Computed values

r2SCAN+rVV10 gives a C atom (in C6H7; bonded to 3 H and C) of reacted Pt(MeCp)Me3 (split into C2H6Pt (on Ru), C6H7 (on Ru) and CH3 (on Ru)) on bare Ru(0001) (coverage 0.99 per nm²) (remark: other products may be lower) a shortest bond length C-H of 1.09 Å, a longest bond length C-H of 1.10 Å, a bond length C-C of 1.50 Å and a height above the adsorbate-free surface's top heavy atom of 2.9 Å.
r2SCAN+rVV10 gives a C atom (in C2H5O; bonded to 2 H, O and C) of reacted Si(OEt)4 (split into C6H15O3Si (on O) and C2H5O (on Si)) on dehydrated a-SiO<sub>2</sub> surface carrying free OH groups (1.4 per nm²) alongside strained, exposed Si atoms (coverage 0.69 per nm²) (remark: one small patch, and a learned potential made the glass; the surface is metastable, as it has a lower form; other products may be lower) a shortest bond length C-H of 1.09 Å, a longest bond length C-H of 1.10 Å, a bond length C-O of 1.43 Å, a bond length C-C of 1.51 Å and a height above the adsorbate-free surface's top heavy atom of 0.7 Å.
r2SCAN+rVV10 gives a C atom (bonded to 3 H and N; one of 8 alike) of intact adsorbed Ti(NMe2)4 on bare Mo(110) surface (coverage 0.89 per nm²) a shortest bond length C-H of 1.09 Å, a longest bond length C-H of 1.10 Å, a bond length C-N of 1.45 Å and a height above the adsorbate-free surface's top heavy atom of 5.2 Å.